Computed values

the cleavage of the Al–N bond by H<sub>3</sub>PO<sub>4</sub> in water for the Al(OH)F(H<sub>2</sub>O)-NHAl(OH)<sub>2</sub>(H<sub>2</sub>O) cluster model of AlN (3 additional explicit waters, etchant concentration 1 mol/L, via initial coordination of the entering group to the metal) was studied in ωB97M-V/SMD//B3LYP-D4 (remark: this method missed its lab check; rough, as its top isn't a saddle; the metal has fewer neighbors than in many solids, so may react far more easily than its film; the metal may hold too few waters; ωB97M-V's barriers on metals are below measured ones; forms with a further bridge, which can be much lower, were left out), where its Δ‡G at 25 °C (greatest increase from the reactants or any preceding local minimum) equals 68.1 kJ/mol and its log10 k (Eyring, per bond, k in s⁻¹, 25 °C, 1 M etchant) equals 0.9.
Within r2SCAN meta-GGA, polar orthorhombic (Pca21) ZrO2 with In on 6.25% of the cation sites and compensating vacancies on 1.56% of the O sites ((001) film at -2% biaxial strain, one quasi-random Zr30In2O63 cell, uniform polarization reversal through the tetragonal structure) (remark: the same calculation in r2SCAN+rVV10 missed its lab check; real films switch at far lower fields) is found to have an ideal coercive field from the steepest point of the switching energy profile, forward of 8.3 MV/cm and a backward-switching intrinsic E<sub>c</sub>, from the steepest gradient of the energy–polarization path of 9.2 MV/cm.